DFT results

compound  symmetry  system  theory  result
AlGaMgSe2Te2  P1, #1  -  CAM-B3LYP  theoretical maximum gap around the Fermi energy 5.084 eV; theoretical energy separation between the highest filled and lowest empty states 5.084 eV
BiSbTe3  C2/m  P substituting for Te (next to 4 Te), 8.33% P  sX-LDA  density of states N(E) averaged over approximately EF ± 0.4 eV 0.304 states/eV per atom